Computed values

With r2SCAN on r2SCAN+rVV10 geometries, we obtain for a C atom (in C2H5; bonded to 2 H and C, and to Ge of the surface) of reacted ZnEt2 (split into C2H5Zn (on Ge) and C2H5 (on Ge)) on p(2×2) asymmetric-dimer reconstruction of clean Ge(100) (surface concentration Γ = 0.78 nm⁻²) (remark: other products may be lower) a ground-state partial charge on C from Bader analysis of -0.30 e, a Bader charge of C with the core hole (hole charge included) of -1.19 e and a Bader electron gain ΔN of the adsorbate in response to core ionization (overestimates the transferred charge) of 0.43.